DFT results

Formula  System  Theory  Remark  Formation energy of the +1 charge state [eV]  Formation energy of the 0 charge state [eV]
O vacancy defect near the interface of an amorphous SiO2 film with a β-Ga2O3(-201) substrate  5.7 Å into the amorphous SiO2 from interface 1, at a site bonded to 2 Si, Fermi level at the VBM of β-Ga2O3, against O2 molecules  HISS  one site in one model; not checked against measurements  4.39  5.89